First-principles data

Compound	System	Theory	Remark	Activation barrier from reactants adsorbed at infinite separation [eV]
the reaction cyclo[C(CHCH3)CHCHCHCHCH]* + O* → cyclo[C(CHCH2)CHCHCHCHCH]* + OH* on Mo(110)	-	RPBE//rev-vdW-DF2	-	1.20
the reaction Ru(PhEt)(chd)* + O* → Ru(cyclo[CH2CHCHCHCHCH])(PhEt)* + OH* on Ru(0001)	PhEt: ethylbenzene, chd: 1,3-cyclohexadiene	optB88-vdW//rev-vdW-DF2	the same calculation in rev-vdW-DF2 missed its lab check	1.97
the reaction Ir(MeCp)* + O* → Ir* + cyclo[C(CH3)(O)CHCHCHCH]* on Ir(111)	-	r²SCAN+rVV10//rev-vdW-DF2	the same calculation in rev-vdW-DF2 missed its lab check; the saddle is only one stage's, and another may be higher; a much lower path may exist; DFT didn't follow the whole path	2.15
step *Rh(acac)3 + *O → *Rh(CH3C(O)CHC(CH2)O)(acac)2 + *OH on the (211) facet of rhodium	acac: acetylacetonate	r²SCAN+rVV10//rev-vdW-DF2	the same calculation in rev-vdW-DF2 missed its lab check; the slab's lower magnetic state isn't used	0.91